{"compound": "Ca₃PtIn₅", "space_group": "P6̄2m", "method": "r2SCAN meta-GGA", "reflectance dip wavelength [nm]": 400, "dip reflectivity R_dip [%]": 48}
{"compound": "Sc₃Ni₂₀B₆", "space_group": "Fm3̄m", "method": "r2SCAN meta-GGA", "reflectance dip wavelength [nm]": 440, "dip reflectivity R_dip [%]": 46}